Computed values

LAK on r²SCAN geometries gives heavily selenium-doped ZnO (P63mc, 6.25% of the oxygen replaced, 2.6×10²¹ dopant atoms/cm³) (periodic charge-neutral doping, pristine r2SCAN lattice constants, SOC not included) (remark: not checked against measurements) a ratio of free-carrier concentration in the host bands to dopant concentration of 0.00.
DFT (r2SCAN) gives carbon-doped SiGe (F-43m) with a dopant concentration of 7.3×10²⁰ atoms/cm³ (3.12% of the silicon replaced) (ordered alloy phase, periodic dopants in the neutral charge state, undoped r2SCAN lattice vectors, spin-orbit effects omitted) (remark: not checked against measurements) a ratio of free-carrier concentration in the host bands to dopant concentration of 0.00.
LAK on r²SCAN geometries predicts that carbon-doped Si3Ge (P-4m2) containing 2.5×10²⁰ cm⁻³ of substitutional C_Si (0.694% of that sublattice) (ordered alloy, periodic array of neutral dopants, site beside 4 Si, at the undoped r2SCAN lattice, site symmetry -42m, no spin-orbit coupling) (remark: not checked against measurements; another form is close in energy, and other methods may prefer it) has a ratio of free-carrier concentration in the host bands to dopant concentration of 0.00.
LAK on r²SCAN geometries predicts that Ge (Fd-3m) with N on 3.12% of the Ge sites (1.4×10²¹ cm⁻³) (periodic array of neutral dopants, at the undoped r2SCAN lattice, no spin-orbit coupling, conduction band edge taken at L) (remark: not checked against measurements; one dopant per cell can't show mixed charge states) has a ratio of free-carrier concentration in the host bands to dopant concentration of 0.00.
HSE06 on r²SCAN geometries predicts that nitrogen-doped SiGe (F-43m) with a dopant concentration of 8.7×10²⁰ atoms/cm³ (3.7% of the germanium replaced) (ordered alloy host, periodically repeated neutral impurities of 3m point symmetry, r2SCAN lattice of the dopant-free host, spin-orbit coupling not included) (remark: not checked against measurements; another form is close in energy, and other methods may prefer it; one dopant per cell can't show mixed charge states) has a ratio of free-carrier concentration in the host bands to dopant concentration of 0.00.
DFT (r2SCAN) predicts that crystalline silicon (Fd-3m) with 7.7×10²⁰ cm⁻³ of germanium impurities occupying 1.56% of the lattice sites (periodic charge-neutral doping, pristine r2SCAN lattice constants, SOC not included) (remark: not checked against measurements) has a ratio of free-carrier concentration in the host bands to dopant concentration of 0.00.
LAK on r²SCAN geometries predicts that Tl-doped InGaZnO4 (R3m, 6.25% of In sites, 7.7×10²⁰ cm⁻³) (Ga and Zn on separate crystal planes, periodically arranged neutral dopants, cell fixed to the undoped r2SCAN one, spin-orbit interaction omitted) (remark: not checked against measurements) has a ratio of free-carrier concentration in the host bands to dopant concentration of 0.00.
LAK on r²SCAN geometries predicts that monoclinic β-Ga2O3 (C2/m) with 2.5% of the Ga atoms replaced by In (9.5×10²⁰ cm⁻³) (r2SCAN cell dimensions of the dopant-free crystal, periodic neutral dopants on 6-coordinate sites with O ligands, spin-orbit effects excluded) (remark: not checked against measurements) has a ratio of free-carrier concentration in the host bands to dopant concentration of 0.00.
DFT (r2SCAN) gives heavily Tl-doped In2O3 (Ia-3) with 3.12% substitution on the In sublattice (9.5×10²⁰ cm⁻³) (periodically repeated neutral dopants, site with 6 O neighbors and point symmetry 2, r2SCAN lattice constants of the pristine host, no SOC) (remark: not checked against measurements; another form is close in energy, and other methods may prefer it) a ratio of free-carrier concentration in the host bands to dopant concentration of 0.00.
DFT (r2SCAN) gives monoclinic β-Ga2O3 (C2/m) with 2.5% of the Ga atoms replaced by Mo (9.5×10²⁰ cm⁻³) (r2SCAN cell dimensions of the dopant-free crystal, periodic neutral dopants on 6-coordinate sites with O ligands, spin-orbit effects excluded) (remark: not checked against measurements; one dopant per cell can't show mixed charge states) a ratio of free-carrier concentration in the host bands to dopant concentration of 0.00.
HSE06 on r²SCAN geometries gives Ge-doped 4H-SiC (P6₃mc, 1.3×10²¹ cm⁻³, 2.78% of C sites substituted) (periodically repeated neutral dopants, k site coordinated by 4 Si, r2SCAN lattice constants of the pristine host, site symmetry 3m, no SOC) (remark: not checked against measurements; another form is close in energy, and other methods may prefer it) a ratio of free-carrier concentration in the host bands to dopant concentration of 0.00 and a calculated gap between occupied and unoccupied bands of the doped supercell at the sampled k-points of 2.414 eV.
LAK on r²SCAN geometries gives carbon-doped InP (F-43m) with a dopant concentration of 6.1×10²⁰ atoms/cm³ (3.12% of the indium replaced) (periodic array of neutral dopants, at the undoped r2SCAN+rVV10 lattice, site symmetry 3m, no spin-orbit coupling) (remark: not checked against measurements; another form is close in energy, and other methods may prefer it; one dopant per cell can't show mixed charge states) a ratio of free-carrier concentration in the host bands to dopant concentration of 0.00.
HSE06 on r²SCAN geometries predicts that SiC (polytype 4H, P63mc) with 7.6×10²⁰ cm⁻³ of Ga impurities at 1.56% occupancy of the C sublattice (ordered neutral h-site dopants, 4 Si neighbors, undoped-host lattice (r2SCAN), site sym. 3m, w/o SOC) (remark: not checked against measurements; another form is close in energy, and other methods may prefer it; one dopant per cell can't show mixed charge states) has a ratio of free-carrier concentration in the host bands to dopant concentration of 0.00.
DFT (r2SCAN) predicts that 4H-SiC (P63mc) with Te on 2.78% of the C sites (1.3×10²¹ cm⁻³) (periodic array of neutral dopants, site beside 4 Si (hexagonal), at the undoped r2SCAN lattice, site symmetry m, no spin-orbit coupling) (remark: not checked against measurements; another form is close in energy, and other methods may prefer it; one dopant per cell can't show mixed charge states) has a ratio of free-carrier concentration in the host bands to dopant concentration of 0.00.
TASK on r²SCAN geometries predicts that SiGe (F-43m) with Sn on 0.926% of the Ge sites (2.2×10²⁰ cm⁻³) (ordered alloy, periodic array of neutral dopants, at the undoped r2SCAN lattice, no spin-orbit coupling) (remark: not checked against measurements) has a ratio of free-carrier concentration in the host bands to dopant concentration of 0.00.
DFT (r2SCAN) gives P-doped InAs (F-43m, 6.25% of As sites substituted, 1.1×10²¹ cm⁻³) (neutral dopants in a periodic supercell, lattice constants fixed at the undoped r2SCAN+rVV10 values, without SOC) (remark: not checked against measurements) a ratio of free-carrier concentration in the host bands to dopant concentration of 0.00.
DFT (r2SCAN) predicts that Tl-substituted InGaZnO4 (R3m, 11.1% of the Ga sublattice, 1.4×10²¹ cm⁻³) (Ga and Zn on separate crystal planes, periodically arranged neutral dopants, cell fixed to the undoped r2SCAN one, spin-orbit interaction omitted) (remark: not checked against measurements) has a ratio of free-carrier concentration in the host bands to dopant concentration of 0.00.
LAK on r²SCAN geometries gives 3C-SiC:In (F-43m, 0.926% of C sites, [In] = 4.5×10²⁰ cm⁻³) (periodic charge-neutral doping, pristine r2SCAN lattice constants, SOC not included) (remark: not checked against measurements; one dopant per cell can't show mixed charge states) a ratio of free-carrier concentration in the host bands to dopant concentration of 0.00.
DFT (r2SCAN) gives crystalline germanium (Fd-3m) with 8.1×10²⁰ cm⁻³ of silicon impurities occupying 1.85% of the lattice sites (neutral dopants in a periodic supercell, undoped r2SCAN lattice parameters, without SOC, CBM taken at L) (remark: not checked against measurements) a ratio of free-carrier concentration in the host bands to dopant concentration of 0.00.